| formula | symmetry | case | theory | remark | r<sub>min</sub>(Mn–Te), charge state q = +2 [Å] |
|---|---|---|---|---|---|
| Bi3SbTe6 | R-3m | interstitial Mn, an ordered alloy | HSE06 hybrid DFT | this charge state isn't settled | 2.89 |